Relaxed structures from a DFT study of these cases:
- a 2-atom Co cluster on α-cristobalite SiO2(101) with 2.4 OSiMe3 and 2.4 OH per nm²
- a single Co adatom on α-cristobalite SiO2(101) with 2.4 OSiMe3 and 2.4 OH per nm²
- a 3-atom Co cluster on α-cristobalite SiO2(101) with 2.4 OSiMe3 and 2.4 OH per nm²
- a 4-atom Co cluster on α-cristobalite SiO2(101) with 2.4 OSiMe3 and 2.4 OH per nm²
- a 5-atom Co cluster on α-cristobalite SiO2(101) with 2.4 OSiMe3 and 2.4 OH per nm²
- a 6-atom Co cluster on α-cristobalite SiO2(101) with 2.4 OSiMe3 and 2.4 OH per nm²

They can include metastable forms and reference structures, such as a clean host or a free molecule. Learned potentials proposed many of the starting structures, and made any amorphous part.

A slab (C12Co6H48O64Si36, net moment 14 μB), relaxed in PBEsol with the first 40 atoms held:
166
Lattice="12.8567 0 0 -2.0524 12.6918 0 0 0 30.6" pbc="T T F"
H 7.08 2.814 2
H 3.353 5.987 2
H -0.375 9.16 2
H 8.755 12.333 2
H 1.73 0.184 2.474
H 10.859 3.357 2.474
H 7.132 6.53 2.474
H 3.405 9.703 2.474
O 5.86 1.102 3.332
O 2.133 4.275 3.332
O 11.262 7.448 3.332
O 7.535 10.621 3.332
Si 6.589 2.542 3.355
Si 2.862 5.715 3.355
Si -0.866 8.888 3.355
Si 8.264 12.061 3.355
Si 2.254 0.294 3.843
O 9.266 0.518 3.774
Si 11.383 3.467 3.843
O 5.539 3.691 3.774
Si 7.656 6.64 3.843
O 1.812 6.864 3.774
Si 3.929 9.813 3.843
O 10.942 10.037 3.774
O 0 2.816 3.898
O 9.129 5.989 3.898
O 5.402 9.162 3.898
O 1.675 12.335 3.898
Si 5.232 0.017 4.345
O 2.383 1.84 4.29
Si 1.505 3.19 4.345
O 11.512 5.013 4.29
Si 10.634 6.363 4.345
O 7.785 8.186 4.29
Si 6.907 9.536 4.345
O 4.058 11.358 4.29
O 7.806 2.577 4.414
O 4.078 5.75 4.414
O 0.351 8.923 4.414
O 9.48 12.096 4.414
Si 9.11 1.727 4.841
O 10.421 2.674 4.881
Si 5.377 4.89 4.861
O 6.687 5.844 4.881
Si 1.649 8.062 4.855
O 2.958 9.019 4.884
Si 10.776 11.236 4.86
O -0.763 12.181 4.883
O 1.579 3.814 5.845
O 10.712 6.986 5.844
O 5.316 0.597 5.867
O 6.882 10.123 5.883
O 8.894 1.152 6.331
O 1.419 7.456 6.339
O 5.158 4.288 6.351
O 10.51 10.67 6.356
O 0.504 1.839 7.187
O 9.491 5.083 7.162
Si 1.119 3.336 7.323
Si 10.215 6.528 7.317
O 2.108 11.395 7.269
Si 4.843 0.177 7.36
O 5.781 8.257 7.354
Si 6.473 9.719 7.412
O 11.086 0.626 7.741
O -0.172 10.102 7.697
Si 9.593 1.24 7.786
O 7.312 3.728 7.803
Si 5.812 4.342 7.837
O 3.569 6.902 7.799
Si 2.062 7.473 7.827
Si -1.677 10.693 7.833
O 3.721 1.226 7.871
O -0.035 4.328 7.881
O 9.127 7.595 7.859
O 5.418 10.759 8.098
Si 12.581 0.931 8.294
Si 8.812 4.119 8.285
Si 1.312 10.389 8.253
O 6.044 0.2 8.449
O 9.678 2.75 8.376
O 2.347 3.394 8.378
O 5.904 5.857 8.403
O 11.442 6.493 8.372
Si 5.043 7.241 8.395
O 2.102 8.995 8.412
O 7.763 9.751 8.396
O -1.57 12.195 8.448
O 8.683 0.341 8.756
O 4.93 3.42 8.839
O 1.178 6.539 8.801
Si 3.601 2.494 8.884
Si -0.149 5.609 8.88
Si 9.004 8.835 8.9
O 10.341 9.76 8.851
Si 5.319 12.118 8.983
O -0.244 1.647 9.753
H 12.393 2.596 9.81
O 8.87 4.809 9.759
O 1.246 11.011 9.789
H 8.437 5.675 9.873
O 5.055 7.8 9.905
H 1 11.947 9.925
H 7.256 2.218 10.139
O 3.366 1.903 10.367
O -0.327 5.048 10.383
O 8.799 8.24 10.38
H 4.344 8.353 10.353
O 5.304 11.953 10.621
H 8.259 12.183 10.621
H -0.001 8.006 10.835
H 11.07 7.837 10.919
H 10.451 1.219 10.953
H 6.246 9.584 10.968
C 7.484 2.085 11.208
C 10.039 0.276 11.342
H 6.468 6.428 11.318
Co 2.134 10.103 11.407
H 8.187 2.883 11.496
H 3.579 4.769 11.539
C -0.844 7.644 11.45
Si 8.191 0.409 11.617
H 6.548 2.247 11.767
H 0.818 3.053 11.866
Si -0.557 5.854 11.855
Si 8.056 8.236 11.886
C 6.84 9.64 11.897
H 7.355 10.608 11.948
Si 3.201 2.356 11.968
H 5.093 3.959 11.996
H 10.001 4.941 11.999
Co 4.302 10.362 12.026
H 0.984 1.307 12.148
C 7.209 6.599 12.115
C 4.014 4.01 12.21
H 7.913 5.752 12.161
H 10.553 0.061 12.293
H 4.979 0.696 12.429
C 1.399 2.293 12.409
H 1.852 6.116 12.367
H -0.822 8.256 12.367
Co 3.198 8.416 12.482
C 10.876 4.967 12.666
H 6.163 9.527 12.778
H 11.166 3.925 12.885
C 0.967 5.739 12.912
C 4.066 1.026 12.982
H 3.324 0.188 13.09
H 6.651 6.621 13.068
H 9.916 9.425 13.056
Co 2.639 11.477 13.111
H 3.885 4.373 13.242
C 9.307 8.525 13.234
H 1.183 4.73 13.29
C 7.931 0.133 13.443
H 9.986 7.67 13.365
H 1.258 2.452 13.491
Co 1.586 9.533 13.518
H 10.588 5.437 13.62
H 6.895 0.261 13.789
H 0.845 6.413 13.778
H 6.223 11.844 13.804
H 8.558 0.91 13.924
H 4.345 1.392 13.983
Co 3.712 9.778 14.143
H 8.758 8.668 14.181

A slab (C12Co6H48O64Si36, net moment 14 μB), relaxed in rev-vdW-DF2 with the first 40 atoms held:
166
Lattice="12.8567 0 0 -2.0524 12.6918 0 0 0 30.6" pbc="T T F"
H 7.08 2.814 2
H 3.353 5.987 2
H -0.375 9.16 2
H 8.755 12.333 2
H 1.73 0.184 2.474
H 10.859 3.357 2.474
H 7.132 6.53 2.474
H 3.405 9.703 2.474
O 5.86 1.102 3.332
O 2.133 4.275 3.332
O 11.262 7.448 3.332
O 7.535 10.621 3.332
Si 6.589 2.542 3.355
Si 2.862 5.715 3.355
Si -0.866 8.888 3.355
Si 8.264 12.061 3.355
Si 2.254 0.294 3.843
O 9.266 0.518 3.774
Si 11.383 3.467 3.843
O 5.539 3.691 3.774
Si 7.656 6.64 3.843
O 1.812 6.864 3.774
Si 3.929 9.813 3.843
O 10.942 10.037 3.774
O 0 2.816 3.898
O 9.129 5.989 3.898
O 5.402 9.162 3.898
O 1.675 12.335 3.898
Si 5.232 0.017 4.345
O 2.383 1.84 4.29
Si 1.505 3.19 4.345
O 11.512 5.013 4.29
Si 10.634 6.363 4.345
O 7.785 8.186 4.29
Si 6.907 9.536 4.345
O 4.058 11.358 4.29
O 7.806 2.577 4.414
O 4.078 5.75 4.414
O 0.351 8.923 4.414
O 9.48 12.096 4.414
Si 9.109 1.725 4.846
O 10.423 2.673 4.891
Si 5.375 4.887 4.867
O 6.689 5.843 4.892
Si 1.647 8.059 4.863
O 2.96 9.017 4.895
Si 10.773 11.232 4.868
O -0.762 12.179 4.893
O 1.583 3.821 5.844
O 10.721 6.996 5.841
O 5.317 0.604 5.868
O 6.875 10.134 5.886
O 8.883 1.135 6.331
O 1.407 7.443 6.346
O 5.142 4.274 6.353
O 10.491 10.649 6.359
O 9.463 5.09 7.135
O 0.47 1.847 7.176
Si 4.803 0.187 7.35
Si 1.088 3.349 7.315
Si 10.187 6.541 7.304
O 5.742 8.263 7.337
O 2.062 11.401 7.252
Si 6.435 9.731 7.412
O -0.195 10.049 7.705
O 11.068 0.59 7.759
O 3.671 1.248 7.826
Si 9.58 1.228 7.789
O 7.301 3.698 7.803
Si 5.802 4.326 7.841
O -0.075 4.355 7.838
O 3.547 6.867 7.821
Si 2.043 7.465 7.841
O 9.087 7.618 7.81
Si -1.695 10.668 7.841
O 5.371 10.774 8.093
Si 1.29 10.382 8.25
Si 12.574 0.915 8.288
Si 8.805 4.114 8.266
O 9.689 2.751 8.359
O 2.3 3.41 8.397
O 5.912 5.852 8.392
O 11.391 6.503 8.392
Si 5.031 7.229 8.385
O 2.11 8.999 8.408
O 7.712 9.753 8.423
O -1.555 12.184 8.43
O 5.984 0.213 8.467
O 8.638 0.359 8.759
O 4.9 3.418 8.843
O 1.138 6.551 8.82
Si 3.561 2.494 8.873
Si -0.19 5.609 8.873
Si 8.961 8.825 8.896
O 10.299 9.76 8.87
Si 5.272 12.134 8.989
O 8.864 4.822 9.736
O -0.236 1.63 9.75
H 12.354 2.564 9.834
H 8.459 5.703 9.84
O 1.203 11.039 9.775
O 5.051 7.808 9.896
H 0.922 11.969 9.887
H 7.144 2.244 10.176
O 3.333 1.867 10.347
H 4.318 8.322 10.329
O -0.363 5.007 10.367
O 8.756 8.159 10.352
O 5.259 11.982 10.631
H 8.244 12.249 10.618
H -0.07 7.941 10.841
H 11.007 7.775 10.873
H 6.299 9.673 10.937
H 10.391 1.291 10.953
C 7.441 2.127 11.229
C 10.007 0.335 11.338
H 3.364 4.822 11.285
H 6.447 6.326 11.26
C -0.929 7.586 11.436
H 8.179 2.912 11.455
Co 1.957 10.139 11.504
Si 8.151 0.438 11.626
H 4.936 4.128 11.738
H 6.551 2.323 11.846
Si -0.658 5.787 11.848
Si 3.151 2.422 11.923
H 0.711 2.961 11.853
H 9.889 4.864 11.929
Si 8.009 8.174 11.864
C 6.868 9.639 11.875
C 3.866 4.146 11.997
H 7.439 10.571 11.983
C 7.12 6.548 12.099
Co 4.154 10.339 12.084
H 1.01 1.239 12.159
H 7.816 5.708 12.243
H 10.53 0.133 12.286
H -0.936 8.203 12.346
C 1.355 2.258 12.394
H 4.965 0.813 12.489
H 1.731 6.039 12.489
Co 3.033 8.382 12.492
C 10.759 4.86 12.599
H 6.166 9.547 12.731
H 11.055 3.81 12.759
C 4.107 1.242 13.04
H 3.765 4.586 13
C 0.816 5.676 12.985
H 6.492 6.621 13.003
H 9.871 9.322 13.073
C 9.245 8.433 13.243
H 3.393 0.439 13.339
Co 2.546 11.436 13.264
H 1.002 4.673 13.383
H 9.904 7.572 13.411
C 7.907 0.147 13.458
H 1.224 2.42 13.475
H 10.466 5.272 13.577
Co 1.452 9.493 13.635
H 6.877 0.26 13.815
H 0.642 6.354 13.838
H 6.224 11.867 13.813
H 8.524 0.932 13.938
H 4.474 1.73 13.955
H 8.671 8.6 14.169
Co 3.625 9.677 14.219
